We ran r²SCAN+rVV10 on CuNaSbTe$_{3}$ (No. 11) and found that its barycentre of the filled part of the Te 5s band referenced to the Fermi energy is -10.90 eV, its Te 5p electron count per atom (filled states) is 4.5 and its barycentre of the filled part of the Te 5p band referenced to the Fermi energy is -2.36 eV.
We ran r2SCAN on La$_{4}$GaCBi (No. 63) and found that its barycentre of the filled part of the Ga 4p band referenced to the Fermi energy is -0.90 eV, its C 2p electron count per atom (filled states) is 3.1, its barycentre of the filled part of the C 2p band referenced to the Fermi energy is -1.90 eV, its Bi 6s electron count per atom (filled states) is 1.6, its barycentre of the filled part of the Bi 6s band referenced to the Fermi energy is -10.80 eV and its Bi 6p electron count per atom (filled states) is 3.8.
We ran r²SCAN+rVV10 on Bi$_{4}$SnSr$_{2}$ (No. 115) and found that its barycentre of the filled part of the Bi 6p band referenced to the Fermi energy is -2.11 eV.
When ZrCuBa$_{2}$Se$_{5}$ (No. 36) is calculated with r²SCAN+rVV10, the barycentre of the filled part of the Se 4p band referenced to the Fermi energy is -2.23 eV.
We ran r2SCAN on TlMo6S8 (R-3) and found that its barycentre of the filled part of the S 3p band referenced to the Fermi energy is -3.68 eV.
We ran r²SCAN+rVV10 on K2YbCuCl6 (Fm-3m) and found that its barycentre of the filled part of the Cu 3d band referenced to the Fermi energy is -1.34 eV, its Cl 3p electron count per atom (filled states) is 5.6 and its barycentre of the filled part of the Cl 3p band referenced to the Fermi energy is -3.46 eV.
We ran r²SCAN+rVV10 on BaGeP (No. 51) and found that its barycentre of the filled part of the P 3p band referenced to the Fermi energy is -2.01 eV.
When SnLa$_{2}$P (No. 63) is calculated with r²SCAN+rVV10, the barycentre of the filled part of the Sn 5p band referenced to the Fermi energy is -2.11 eV, the P 3p electron count per atom (filled states) is 3.8 and the barycentre of the filled part of the P 3p band referenced to the Fermi energy is -2.23 eV.
We ran r2SCAN on Y$_{4}$GeAs$_{3}$ (No. 221) and found that its barycentre of the filled part of the As 4s band referenced to the Fermi energy is -10.02 eV, its As 4p electron count per atom (filled states) is 4.0 and its barycentre of the filled part of the As 4p band referenced to the Fermi energy is -1.93 eV.
When Mn$_{2}$Tl$_{3}$Br$_{8}$ (No. 12) is calculated with r²SCAN+U+rVV10, the barycentre of the filled part of the Br 4p band referenced to the Fermi energy is -1.77 eV.
When Sn$_{2}$Cs$_{3}$I$_{9}$ (No. 164) is calculated with r²SCAN+rVV10, the barycentre of the filled part of the I 5p band referenced to the Fermi energy is -2.28 eV.
We ran r²SCAN+rVV10 on HgTl$_{2}$CsBr$_{6}$ (No. 8) and found that its barycentre of the filled part of the Hg 5d band referenced to the Fermi energy is -6.49 eV, its Br 4p electron count per atom (filled states) is 5.4 and its barycentre of the filled part of the Br 4p band referenced to the Fermi energy is -2.20 eV.
We ran r²SCAN+rVV10 on Rb3CrNp3Se8 (R-3m) and found that its barycentre of the filled part of the Np 5f band referenced to the Fermi energy is -0.95 eV, its Se 4p electron count per atom (filled states) is 4.7 and its barycentre of the filled part of the Se 4p band referenced to the Fermi energy is -2.72 eV.
We ran r2SCAN on HfTiAsP (P-6m2) and found that its barycentre of the filled part of the As 4p band referenced to the Fermi energy is -3.46 eV, its P 3p electron count per atom (filled states) is 3.8 and its barycentre of the filled part of the P 3p band referenced to the Fermi energy is -4.34 eV.
When AlAu$_{2}$BaSe$_{4}$ (No. 23) is calculated with r²SCAN+rVV10, the barycentre of the filled part of the Se 4p band referenced to the Fermi energy is -2.66 eV.
We ran r²SCAN+rVV10 on UAsTe (P4/nmm) and found that its barycentre of the filled part of the As 4p band referenced to the Fermi energy is -2.82 eV, its Te 5s electron count per atom (filled states) is 1.6, its barycentre of the filled part of the Te 5s band referenced to the Fermi energy is -11.19 eV, its Te 5p electron count per atom (filled states) is 4.2 and its barycentre of the filled part of the Te 5p band referenced to the Fermi energy is -2.89 eV.
We ran r2SCAN on Y$_{3}$As$_{2}$S (No. 164) and found that its barycentre of the filled part of the S 3p band referenced to the Fermi energy is -5.26 eV.
We ran r²SCAN+rVV10 on BiSnZnSb (No. 160) and found that its barycentre of the filled part of the Bi 6s band referenced to the Fermi energy is -11.07 eV, its Bi 6p electron count per atom (filled states) is 4.0, its barycentre of the filled part of the Bi 6p band referenced to the Fermi energy is -2.45 eV, its Sb 5s electron count per atom (filled states) is 1.7, its barycentre of the filled part of the Sb 5s band referenced to the Fermi energy is -9.78 eV and its Sb 5p electron count per atom (filled states) is 3.5.
When AlBaAs$_{2}$ (No. 71) is calculated with r²SCAN+rVV10, the barycentre of the filled part of the As 4p band referenced to the Fermi energy is -2.07 eV.
We ran r²SCAN+U+rVV10 on Mn$_{2}$TlCs$_{3}$Br$_{9}$ (No. 164) and found that its barycentre of the filled part of the Mn 3d band referenced to the Fermi energy is -3.69 eV, its Br 4p electron count per atom (filled states) is 5.6 and its barycentre of the filled part of the Br 4p band referenced to the Fermi energy is -2.06 eV.
When Cu$_{2}$SbBr$_{6}$ (No. 12) is calculated with r²SCAN+U+rVV10, the barycentre of the filled part of the Br 4p band referenced to the Fermi energy is -2.51 eV.
When PaHg$_{3}$S$_{2}$Cl$_{6}$ (No. 12) is calculated with r²SCAN+rVV10, the barycentre of the filled part of the S 3p band referenced to the Fermi energy is -4.23 eV, the Cl 3p electron count per atom (filled states) is 5.4 and the barycentre of the filled part of the Cl 3p band referenced to the Fermi energy is -4.08 eV.
When PtLa$_{4}$AsTe$_{2}$ (No. 10) is calculated with r²SCAN+rVV10, the barycentre of the filled part of the As 4s band referenced to the Fermi energy is -10.38 eV, the As 4p electron count per atom (filled states) is 3.8, the barycentre of the filled part of the As 4p band referenced to the Fermi energy is -2.38 eV, the Te 5s electron count per atom (filled states) is 1.6, the barycentre of the filled part of the Te 5s band referenced to the Fermi energy is -11.70 eV and the Te 5p electron count per atom (filled states) is 4.4.
We ran r²SCAN+rVV10 on rocksalt plutonium arsenide and found that its barycentre of the filled part of the As 4p band referenced to the Fermi energy is -2.29 eV.